Computed values

* amorphous SiO2 with 4.1 OH per nm², reaction [C7H17NO2Si]H* + MoCl5 → [C7H17NO2Si]MoCl4* + HCl at a full inhibitor layer of (3-aminopropyl)triethoxysilane (bound by APTES + H* → SiC7H18NO2* + C2H6O; 1.4 per nm²), 1.45 nm² cell, gas at 10 Pa: transition-state theory on r2SCAN+rVV10 (remark: not checked against measurements; an unconfirmed saddle; one patch of a glass that a learned potential made; the slab has a lower form; with estimated vibrations) activation energy of the reaction from the adsorbed state, from the local Arrhenius slope at 400 °C 0.32 eV, base-10 logarithm of the Arrhenius A factor for reaction from the adsorbed precursor state in s⁻¹ at 400 °C 12.8, log10 of the forward rate constant from the adsorbed state (s⁻¹) at 400 °C 10.4, lg(k_rev/s⁻¹), T = 400 °C 9.3, log10 of the reaction probability at 400 °C -2.4
* Si2N2O (Cmc21), Al on Si's site next to a vacancy of O, charge -1, atom: Al with 3 N at 1.85 to 1.87 Å, part of the defect: HSE06 ΔSCF on r2SCAN geometries (remark: such values missed their lab check, which had only other elements) Al 2p binding energy minus that of aluminum substituting for silicon in charge state -1 0.15 eV